Zr2N2AtI (C2/c, #15); rev-vdW-DF2; energy of mixing ΔE_mix (reference states: ZrNAt and ZrNI, both in space group Pmmn) -0.316 meV/atom